- amorphous SiO₂ with a surface OH density of 4.1 nm⁻², band of the O-H stretch of OH bonded to Hf and Si (one mode per cell) at the reacting site before the step O-H* + (O)2HfCl2* → (O)3HfCl* + HCl (earlier: HfCl4 binds at O-H and loses Cl as HCl, then the grafted group loses Cl as HCl to another O-H), 1.5 nm² supercell: r2SCAN+rVV10 (remark: one small patch, and a learned potential made the glass) ⟨d⟩ of the stretching bonds 0.971 Å, longitudinal Cartesian force constant between the bonded atoms 45.1 eV/Å²
- bare Si(100), with buckled dimers (p(2×2)), band of the Si-Cl stretch of Cl bonded to Si (mixed with the motion of the slab's own bonds; one mode per cell) at the reacting site after the step MoO2Cl2 → MoO2Cl* + Cl*, 1.2 nm² cell: r2SCAN+rVV10 (remark: the product may have lower forms) ⟨d⟩ of the stretching bonds 2.071 Å, longitudinal Cartesian force constant between the bonded atoms 13.9 eV/Å²